DFT results

According to PBEsol, Ag<sub>2</sub>SrSeTe (P3m1) (+1.5% biaxial strain in the (10-10) plane) has a calculated direct band gap of 0.181 eV.
According to r2SCAN, BaSiO<sub>3</sub> (R-3m) (-0.75% biaxial strain in the (0001) plane) has a reciprocal of the direction-averaged inverse hole effective mass of 1.955 m₀, an energy difference ΔE with respect to the unstrained lattice of 1.814 meV per atom and an average in-plane stress (tensile positive) of -2.851 GPa.
According to r2SCAN+D4, SiCl<sub>4</sub> (I-43m) (at 2 GPa) has a calculated direct band gap of 6.337 eV.
At the PET-OMAD-S (machine-learned potential) level, In<sub>3</sub>Pd<sub>2</sub> (P-3m1) (-3% biaxial strain in the (10-10) plane) shows an energy difference ΔE with respect to the unstrained lattice of 18.80 meV per atom and an average in-plane stress (tensile positive) of -5.294 GPa.
At the PBEsol level, In2Ga2NSb3 (P3m1) shows an E<sub>form</sub> of 0.26 eV atom⁻¹.
At the PET-OMat-S (machine-learned potential) level, Ti2Cr2C3 (R-3m) (remark: doubtful: the cell is unstable against strain in DFT) shows an incompressibility of 168 GPa.
At the AM05 level, Hf<sub>2</sub>ZrBaO<sub>7</sub> (C2) shows a calculated direct band gap of 3.629 eV.
According to PBEsol, Al<sub>5</sub>Cu<sub>2</sub> (R-3m) (-1.6% biaxial strain in the (0001) plane) has an atomic volume of 14.3 A^3/atom.
According to PET-OMat-S (machine-learned potential), Al<sub>4</sub>Mn (I4/m) (remark: without LO-TO splitting) has a highest-frequency Γ mode without LO–TO splitting of 377 cm⁻¹.
At the HSE06 level, BiTaNa<sub>2</sub>O<sub>6</sub> (R3) shows a calculated bandgap energy of 2.57 eV.
At the LDA level, Sn<sub>3</sub>Au<sub>3</sub>CuIn<sub>2</sub> (P3m1) (remark: doubtful) shows an electronic DOS in a window of about ±0.2 eV centered on the Fermi energy of 0.307 states/eV per atom.
At the PBEsol level, Co5Al7 (Amm2) (+4.5% shear strain between [100] and [010]) shows an average distance from each atom to its closest neighbor of 2.400 Å, a smallest first-neighbour distance of aluminum of 2.349 Å and a longest Al–neighbour distance in the first coordination sphere of 2.874 Å.
At the rev-vdW-DF2 level, Sb6SeS5 (P1) (at 1 GPa) shows an atomic volume of 26.0 A^3/atom.
At the PBEsol level, GeBi<sub>2</sub>Se<sub>4</sub> (R-3m) (+0.8% biaxial strain in the (0001) plane) shows an electronic DOS in a window of about ±0.2 eV centered on the Fermi energy of 0.431 states/eV per atom, an energy difference ΔE with respect to the unstrained lattice of 0.572 meV per atom and an average in-plane stress (tensile positive) of 0.400 GPa.
At the mBEEF level, PtSn<sub>2</sub>HfSe<sub>8</sub> (P3m1) shows a reciprocal of the direction-averaged inverse hole effective mass of 1.481 m₀.
At the PBEsol+DMFT level, Co2AgCu3 (P4/mmm) shows a maximum long-time d-shell magnetic moment in the paramagnetic phase of 1.408 μB, a largest unscreened (instantaneous) d-shell local moment of 1.768 μB and a quasiparticle mass renormalisation of 5.619.